formula & space group & theory & atomic volume [A^3/atom] \\
\hline
trigonal BaCu$_2$GeSe$_4$ & No. 152 & r2SCAN+rVV10 & 24.6 \\
trigonal La$_2$OSc$_2$ & No. 164 & r2SCAN & 23.1 \\
orthorhombic Nb$_2$O$_7$Pb$_2$ & No. 36 & HSE06 & 14.3 \\
Ag2SiP2 & I-42d & r2SCAN & 18.4 \\